Calculated properties

Compound & Space group & System & Functional & Electronic density of states near the Fermi level (within about 0.4 eV) [states/eV per atom] \\
\hline
Ba2AgIrS4 & C2/m, no. 12 & 1 + 1 superlattice & r²SCAN+rVV10 & 0.750 \\
ZrSe & Cmcm & - & r²SCAN-L & 0.414 \\